DFT results

* rutile (titanium(IV) oxide), molybdenum interstitial defect, with the pure elements as reservoirs: hybrid DFT (HSE06) (remark: a lower state may be missing; an unsure finite-size correction; a hybrid suits this metal reservoir poorly; not checked against measurements) E_form (EF at midgap) -3.90 eV, defect charge state q (EF at midgap) 6 e, formation energy E_f of the defect with charge +6 for a Fermi level at the top of the valence band -14.16 eV
* B-Nb2O5 [C2/c], Au on Nb's site, with the pure elements as reservoirs: r2SCAN with HSE06 band edges (remark: not checked against measurements) E_form (EF at midgap) 11.79 eV, defect charge state q (EF at midgap) 0.00 e
* ordered Mg0.5Zn0.5Se [P-4m2, tetragonal], arsenic-on-selenium substitution, an ordered alloy, with the pure elements as reservoirs: rev-vdW-DF2 with HSE06 band edges (remark: not checked against measurements) E_form (EF at midgap) 2.24 eV, defect charge state q (EF at midgap) -1 e
* ordered Mg0.75Cd0.25Te [P-43m, cubic], boron interstitial defect, an ordered alloy, with the pure elements as reservoirs: rev-vdW-DF2 with HSE06 band edges (remark: a lower state may be missing; not checked against measurements) E_form (EF at midgap) 4.11 eV, defect charge state q (EF at midgap) 1 e
* HfZrO4 [P21], interstitial Ag, an ordered alloy, with the pure elements as reservoirs: r2SCAN with HSE06 band edges (remark: a lower state may be missing; not checked against measurements) E_form (EF at midgap) 5.69 eV, defect charge state q (EF at midgap) 1 e
* ordered In0.25Al0.75As [P-43m, cubic], potassium-on-indium substitution, an ordered alloy, with the pure elements as reservoirs: hybrid DFT (HSE06) (remark: not checked against measurements) E_form (EF at midgap) 3.19 eV, defect charge state q (EF at midgap) -1 e, formation energy E_f of the defect with charge +1 for a Fermi level at the top of the valence band 3.01 eV, formation energy E_f of the defect with charge 0 for a Fermi level at the top of the valence band 3.45 eV, formation energy E_f of the defect with charge -1 for a Fermi level at the top of the valence band 4.27 eV, formation energy E_f of the defect with charge -2 for a Fermi level at the top of the valence band 5.43 eV
* tetragonal perovskite barium metatitanate, molybdenum-on-barium substitution, with the pure elements as reservoirs: hybrid DFT (HSE06) (remark: the perfect host is probably unstable at 0 K; a hybrid suits this metal reservoir poorly; not checked against measurements) E_form (EF at midgap) 3.06 eV, defect charge state q (EF at midgap) 4 e, formation energy E_f of the defect with charge +4 for a Fermi level at the top of the valence band -3.63 eV, formation energy E_f of the defect with charge +3 for a Fermi level at the top of the valence band -1.85 eV, formation energy E_f of the defect with charge +2 for a Fermi level at the top of the valence band 0.22 eV, formation energy E_f of the defect with charge +1 for a Fermi level at the top of the valence band 2.85 eV
* ordered PbZr0.5Ti0.5O3 [R3m, rhombohedral], gold interstitial defect, in the growth that favours it most, with chemical potentials relative to the elements of 0 eV for Au: r2SCAN with HSE06 band edges (remark: a lower state may be missing; not checked against measurements) E_form (EF at midgap) 3.82 eV
* MgZn7Se8 [F-43m], interstitial F, an ordered alloy, with the pure elements as reservoirs: r2SCAN with HSE06 band edges (remark: a lower state may be missing; not checked against measurements) E_form (EF at midgap) -2.55 eV, defect charge state q (EF at midgap) -1 e
* Ga7AlAs8 [F-43m], Rh on Ga's site, an ordered alloy, on the 4a site with 4 As neighbours at a mean 2.46 Å, with the pure elements as reservoirs: hybrid DFT (HSE06) (remark: a hybrid suits this metal reservoir poorly; not checked against measurements) E_form (EF at midgap) 1.84 eV, defect charge state q (EF at midgap) 0.00 e, formation energy E_f of the defect with charge +1 for a Fermi level at the top of the valence band 1.30 eV, formation energy E_f of the defect with charge 0 for a Fermi level at the top of the valence band 1.84 eV, formation energy E_f of the defect with charge -1 for a Fermi level at the top of the valence band 2.65 eV, formation energy E_f of the defect with charge -2 for a Fermi level at the top of the valence band 4.04 eV
* inverse spinel dizinc stannate [P4122, tetragonal], lithium-on-zinc substitution, on the 4a site with 6 O neighbours at a mean 2.12 Å, with the pure elements as reservoirs: r2SCAN with HSE06 band edges (remark: not checked against measurements) E_form (EF at midgap) 0.31 eV, defect charge state q (EF at midgap) -1 e
* tungstia [P21/c, monoclinic], iridium-on-tungsten substitution, with the pure elements as reservoirs: rev-vdW-DF2 with HSE06 band edges (remark: not checked against measurements) E_form (EF at midgap) 7.30 eV, defect charge state q (EF at midgap) 0.00 e
* hafnon (hafnium(IV) silicate), magnesium-on-silicon substitution, with the pure elements as reservoirs: rev-vdW-DF2 with HSE06 band edges (remark: not converged with the cell's size; not checked against measurements) E_form (EF at midgap) 3.23 eV, defect charge state q (EF at midgap) -2 e
* silicon carbodiimide nitride [Aea2, orthorhombic], sodium-on-silicon substitution, with the pure elements as reservoirs: rev-vdW-DF2 with HSE06 band edges (remark: not converged with the cell's size; an unsure finite-size correction; not checked against measurements) E_form (EF at midgap) 5.43 eV, defect charge state q (EF at midgap) -3 e
* zinc-blende cadmium monosulfide, manganese-on-cadmium substitution, with the pure elements as reservoirs: hybrid DFT (HSE06) (remark: a hybrid suits this metal reservoir poorly; not checked against measurements) E_form (EF at midgap) -1.35 eV, defect charge state q (EF at midgap) 0.00 e, formation energy E_f of the defect with charge 0 for a Fermi level at the top of the valence band -1.35 eV
* rhombohedral yttrium oxide fluoride [R-3m, rhombohedral], beryllium-on-yttrium substitution, with the pure elements as reservoirs: r2SCAN with HSE06 band edges (remark: not checked against measurements) E_form (EF at midgap) 5.34 eV, defect charge state q (EF at midgap) -1 e